Computed values

According to PET-OMAD-S (machine-learned potential), ZrSn3S6Te2 [#8] (+3.6% biaxial strain in the (001) plane, other dimensions held) has an energy relative to the unstrained structure of 14.09 meV per atom and a mean in-plane normal stress in the tension-positive convention of 2.211 GPa.
At the rev-vdW-DF2 level, SnMgSTe [#160] (-0.5% biaxial strain in the (0001) plane) shows an energy relative to the unstrained structure of 0.355 meV per atom and a mean in-plane normal stress in the tension-positive convention of -0.427 GPa.
At the PET-OMat-S+D3(BJ) (machine-learned potential) level, WMoSe4 [#187] (+1.5% biaxial strain in the (0001) plane) shows an energy relative to the unstrained structure of 5.945 meV per atom and a mean in-plane normal stress in the tension-positive convention of 3.133 GPa.
At the GGA-PBEsol level, In3AsSb2 [Imm2] (+1.5% uniaxial strain along [100]) shows an energy relative to the unstrained structure of 1.145 meV per atom and a uniaxial stress (+ tensile, − compressive) of 0.777 GPa.